{"compound": "Ba4AgYO6", "space_group": "Cmcm", "system": "at 20 GPa", "method": "HSE", "theoretical band-gap energy [eV]": 2.42}